{"formula": "O vacancy in amorphous In–Ga–Zn–O with a cation ratio In:Ga:Zn of 1:4:1", "case": "Fermi level at the conduction band minimum, against ½O2", "xc": "HSE06", "remark": "a learned potential made the glass; not checked against measurements", "standard deviation over samples of the lowest formation energy plus long-range migration barrier (charge +2) [eV]": 0.31}
{"formula": "an O vacancy in amorphous In-Ga-Zn oxide (In:Ga:Zn = 4:1:1)", "case": "Fermi level at the conduction band minimum, against ½O2", "xc": "HSE06", "remark": "a learned potential made the glass; not checked against measurements", "standard deviation over samples of the lowest formation energy plus long-range migration barrier (charge +2) [eV]": 0.32}
{"formula": "vacant O site in amorphous InGaZnO4 (3 K/ps quench)", "case": "Fermi level at the conduction band minimum, against ½O2", "xc": "HISS", "remark": "a learned potential made the glass; not checked against measurements", "standard deviation over samples of the lowest formation energy plus long-range migration barrier (charge +2) [eV]": 0.18}